DFT results

We ran DFT (r2SCAN) on CsW2O2F9 (P2/c, monoclinic) and found that its electron occupation of the 5p subshell per cesium atom is 6.0, its normalized first moment of the occupied Cs 5p projected density of states about the VBM is -3.56 eV, its electron occupation of the 5d subshell per tungsten atom is 2.8, its normalized first moment of the occupied W 5d projected density of states about the VBM is -3.46 eV, its electron occupation of the 2p subshell per oxygen atom is 4.5 and its normalized first moment of the occupied O 2p projected density of states about the VBM is -0.68 eV. When SrCaCl2F2 (P4/nmm, tetragonal) is calculated with DFT (r2SCAN), the electron occupation of the 3p subshell per chlorine atom is 5.8, the normalized first moment of the occupied Cl 3p projected density of states about the VBM is -1.12 eV, the electron occupation of the 2p subshell per fluorine atom is 5.8 and the normalized first moment of the occupied F 2p projected density of states about the VBM is -2.94 eV.